First-principles data

Q: What does DFT (r2SCAN) give for ZnRh4Y2Ge3 [P-4m2]?
A: The 4d-projected electron count per Y site in the occupied bands is 1.9, the occupied Y 4d band center relative to the Fermi level is -2.71 eV, the 4d-projected electron count per Rh site in the occupied bands is 8.5, the occupied Rh 4d band center relative to the Fermi level is -2.88 eV, the 3d-projected electron count per Zn site in the occupied bands is 9.9 and the occupied Zn 3d band center relative to the Fermi level is -7.48 eV.

Q: What does DFT (r2SCAN) give for Pd5MgS [P4/mmm]?
A: The Re(ε) at 633 nm is -10 and the Im(ε) at 633 nm is 21.